Simulation summary

a vacancy on an O site in a stack of amorphous Ta₂O₅ with TiN(001) electrodes on both sides (2.1 Å from the terminating plane of the electrode at interface 1, local bonding 2 Ta + 1 Ti, density per area 8.6×10¹³ cm⁻²) was studied in HSE (remark: one site in one model), where its Bader charge transfer from defect to electrode, in electrons gained by the electrode equals 0.18. the asymmetric 35.4° grain boundary (1 -4 1)/(-11 -4 5) (Σ27) in L12 Al3Sc was studied in RPBE (remark: not checked against measurements), where its excess energy of the grain boundary per unit area equals 0.98 J/m². The reaction Si-O + HCl → Si-Cl + H-O of one molecule with one Si-O bond in organosilicate glass (SiCOH) with two methyl groups to three Si (modelled as Si27C18O45H54) (at one 1.62 Å bond picked as typical, with the attacked Si bonded to 4 O, and the leaving O to 2 Si at an angle of 139° to the bond, with the molecule beside it, before it reacts) was studied in r2SCAN+rVV10 (remark: the glass is a bond-switching model), where its q_Bader(attacked Si) equals 3.26 e, its net Bader charge on the departing O equals -1.65 e, its q_Bader(Cl of the molecule) equals -0.39 e and its AIM charge on the hydrogen atom being transferred equals 0.37 e. Within PBEsol on r2SCAN+rVV10 geometries, polar orthorhombic Pca2₁ HfO₂ with Sr on an Hf site paired with a vacant O site at the 180° domain wall on (010) (tetragonal mode unflipped at the wall, zero polar-layer shift, total defect charge 0, sites (0, 0, 0) and (0.25, -0.25, -0.25) of the nonpolar prototype cell, 3-fold O site, areal pair density 1/(53 Å²)) (remark: not checked against measurements; the defect's form is only metastable; the defect changes its form as the wall passes) is found to have an abs(E_domain 1 − E_domain 2) of the defect of 0.354 eV. Within HSE, Zn on a lattice site next to an O interstitial in Si (most favourable atomic arrangement for each defect charge) (remark: the pair may not be bound; a charge isn't stable at this strain) is found to have a ΔEf at -2% biaxial strain in the (001) plane, lowest-energy defect orientation, q = -2, EF = E_VBM of -19 meV and a ΔEf at +2% biaxial strain in the (001) plane, lowest-energy defect orientation, q = -2, EF = E_VBM of -560 meV. Within PBEsol + Boltzmann transport with a constant relaxation time, ScRh3C (Pm-3m) (r2SCAN structure) (remark: the same calculation in r2SCAN missed its lab check on Hall coefficients for a constant mean free path; its Fermi surface is small, so slight doping could change this greatly) is found to have an initial slope dρ_H/dB of the ordinary Hall resistivity at 295 K (negative if electron-like) of 150 ×10⁻¹⁰ m³/C. Within r2SCAN+rVV10 on rev-vdW-DF2 geometries, an ordered monolayer of the carboxylic acid C13H26O2 (R-COOH → RCOO* + ½ H2, R = dodecyl) on pristine (110) facet of Ta (coverage 3.72 molecules nm⁻², 2 per surface cell) (remark: this kind of calculation missed its lab check; such changes were mostly too negative; a carboxylate has bent over, and binds through its carbon too) is found to have a ΔΦ of -1.54 eV. Within harmonic transition-state theory on r2SCAN+rVV10//rev-vdW-DF2, the reaction Mo((CH3)3CN)2(N(CH3)2)2* → Mo((CH3)3CN)2(CH3NCH2)(N(CH3)2)* + H* on Mo(110) precovered with 24.0 B per nm² (surface cell area 1.75 nm²) (remark: the same calculation in rev-vdW-DF2 missed its lab check on clean surfaces' barriers; the barrier may be too high, as the path starts above the reactants' lowest state; the search may have missed a lower arrangement of the layer) is found to have a lg(k_fwd/s⁻¹) at 200 °C of -4.8, a lg(k_fwd/s⁻¹) at 300 °C of -1.7, a lg(k_fwd/s⁻¹) at 400 °C of 0.5, a log10 of the reverse rate constant in s⁻¹ at 300 °C, per site at unit coverages of -3.1 and a log10 of the fraction of gas-phase collisions with the surface that lead to reaction at 300 °C of 0.0. The reaction O-H* + RuO4 → O-RuO3(OH)* at a full inhibitor layer of CF3COOH (bound by CF3COOH + OH* → C2O2F3* + H2O; 3.4 per nm²) on amorphous SiO₂ with 4.1 OH per 100 Å² of surface (A = 1.45 nm², P = 10 Pa) was studied in transition-state theory on HSE06-D3(BJ)//r2SCAN+rVV10 (remark: not checked against measurements; one patch of a glass that a learned potential made; the slab has a lower form; with estimated vibrations), where its Arrhenius activation energy at 250 °C, relative to the adsorbed state equals 1.95 eV, its log10 of the first-order rate constant for reaction of the adsorbed species, in s⁻¹, at 250 °C equals -7.6, its log10(k_−1/s⁻¹) for the reverse step at 250 °C equals 12.5 and its log10(r_fwd / s⁻¹) per site at 250 °C, reverse reaction neglected equals -16.0. The removal of one surface atom as Ti(g) on TiN(111), with a full layer of O in the places of the next N (0.93 nm² surface cell) was studied in RPBE//r2SCAN+rVV10 (remark: not checked against measurements; an upper bound), where its energy required for removal at the least strongly held site found, any ligands being taken from the surface equals 7.78 eV. Within PBE0-D3(BJ)//ωB97X-D3(BJ), gaseous Rh(NH3)⁺ (triplet, cation of: amminerhodium) (remark: the singlet is spin-contaminated, so the true gap is probably about twice this) is found to have a S–T gap E_singlet − E_triplet (without ZPVE) of 0.31 eV. gaseous SnCl4(OMe2) (name: tetrachloro(dimethyl ether)tin) was studied in ωB97M-V without VV10//ωB97X-D3(BJ) (remark: not checked against measurements), where its orientationally averaged static electronic polarizability equals 18.5 Å³. Within HSE06 at r2SCAN's lattice, N on O's site next to N on O's site in monoclinic HfO2 (P21/c) (charge +4, at a 3-fold site of O, C1 symmetry, local vibrational mode: the only one, mainly a stretch of N-N) (remark: its lab check passed, but had no case like this) is found to have a harmonic vibrational frequency of 2391 cm^-1. Within HSE, interstitial H near the interface of SiO2 on Si(001) under 1.5% biaxial compression (5.7 Å into the amorphous SiO2 from interface 1, bonded to 1 O at charge +1, bonded to 1 Si at charge -1) (remark: one site in one model; this method missed its lab check) is found to have a Hubbard U of the defect level, U_eff, with q = 0 as the middle charge state of -1.33 eV. (111) cleavage with H occupying interstitial sites on the fracture plane in Cu (Fm3̄m, no. 225) (hydrogen sheet concentration 9.04/nm², equivalent to 1 in every 2 primitive planar cells, neutral supercell, split at an interlayer distance of 2.06 Å) was studied in PBEsol on rescaled r2SCAN geometries (remark: not checked against measurements), where its rigid ΔW_sep per H atom (doped minus pure crystal) equals -0.53 eV, its rigid-block cohesive strength estimated at the separation of maximum traction in r2SCAN equals 19.4 GPa and its relative change in peak traction compared with the pure crystal, estimated at the r2SCAN peak opening equals -17.6 %. Within rev-vdW-DF2, the band of the O-H stretch of weakly hydrogen-bonded OH bonded to two Al and Mo (one mode per cell) at the reacting site after the step O-H* + O-MoF5* → (O)2MoF4* + HF (earlier: MoF6 binds at O-H and loses F as HF) on hydroxylated α-Al₂O₃(0001) (15.3 bridging OH/nm²) (cell area 1.4 nm²) (remark: such values missed their lab check in r2SCAN+rVV10; the product may have lower forms) is found to have a harmonic frequency of 3629 cm^-1. Within RPBE, atomic Br adsorbed on Ir(111), with a quarter layer of O in fcc hollows (2×2) (0.98/nm² coverage) (remark: not checked against measurements) is found to have an electronic adsorption energy ΔE_ads, exothermic negative of -2.08 eV and an adsorption energy E_ads, with ½ E(Br₂) as the adsorbate reference of -0.96 eV. gaseous SeMe(vinyl) (name: methyl(vinyl)selenium) was studied in binary-encounter-Bethe (BEB) theory on Hartree-Fock orbitals with an ωB97M-V threshold (remark: not checked against measurements), where its Maxwellian electron-impact ionization rate coefficient at Te = 2 eV equals 6.4e-16 m³/s, its Maxwellian electron-impact ionization rate coefficient at Te = 3 eV equals 3.9e-15 m³/s, its Maxwellian electron-impact ionization rate coefficient at Te = 5 eV equals 2.1e-14 m³/s and its Maxwellian electron-impact ionization rate coefficient at Te = 10 eV equals 9.3e-14 m³/s. the S_Ni substitution at the CSL Σ5 (210)[001] symmetric tilt boundary in CaF2-structured NiSi₂ (Ni substitutional site, 0.9 Å off the boundary plane, 1 solute/1.30 nm²) was studied in r²SCAN (remark: not checked against measurements; the solute relaxes over 1 Å off that site), where its segregation energy E_seg (zero: solute substituting in bulk NiSi₂, negative: bound) equals -1.93 eV. the gas-phase reaction MoHF5 → MoF4 + HF was studied in ωB97M-V//PBE0-D3(BJ) (remark: not checked against measurements; the products need a change of spin), where its enthalpy of activation, ΔH‡, at T = 298 K for one step equals 62.7 kJ/mol, its ΔG‡ (298 K, 1 bar), one step equals 60 kJ/mol, its ΔG‡ (500 K, 1 bar), one step equals 59 kJ/mol and its ΔG‡ (700 K, 1 bar), one step equals 58 kJ/mol. Within HSE, substitutional Co on the Si site in 4H-SiC (most favourable atomic arrangement for each defect charge) (remark: not checked against measurements) is found to have a minimum eigenvalue of the elastic dipole tensor P(q = -2), electron chemical potential at the VBM (positive for a defect that expands the host) of 5.1 eV, an intermediate principal value of the force dipole tensor (elastic dipole, positive for dilation of the crystal) in the -2 charge state, EF at the valence band top of 5.1 eV and a P_max(q = -2, EF = E_VBM), largest eigenvalue of the elastic dipole tensor (positive = expansion) of 13.3 eV. H₂/TaSi₂(101̄2) (Si-terminated) was studied in RPBE//rev-vdW-DF2 (remark: the same calculation in rev-vdW-DF2 missed its lab check), where its adsorbate binding energy (negative = attractive) equals 0.01 eV. A H interstitial next to an O interstitial in bixbyite In₂O₃ (charge -1, C3 symmetry, local vibrational mode: the highest of 5, mainly a stretch of O-H) was studied in r²SCAN, where its harmonic vibrational frequency equals 3693 cm^-1, its wavenumber ν̃ in the harmonic approximation for ²H on the defect's H site equals 2686 cm^-1 and its harmonic LVM frequency with the defect's ¹⁶O replaced by ¹⁸O equals 3681 cm^-1. A Ga atom (bonded to 4 O; 3.93 Å from the defect) at an O vacancy holding one H (charge +1; as H on metal; the missing O was bonded to 1 In, 1 Ga and 2 Zn; nearest metals Zn at 1.8 Å, In at 2.2 Å, Zn at 2.3 Å, Zn at 3.0 Å and Ga at 3.1 Å) in amorphous InGaZnO4 (cooled at 3 K/ps) was studied in LAK on r2SCAN geometries (remark: such values missed their lab check; a learned potential made the glass), where its C_Q(⁷¹Ga) equals -16.4 MHz.